Calculated properties

According to r²SCAN, ordered Nb0.2Ta0.8 (I4/mmm) has a volume of 18.0 A^3/atom. At the r2SCAN+D3(BJ) level, ordered MgSe0.5Te0.5 (P4/mmm) shows a volume of 23.0 A^3/atom.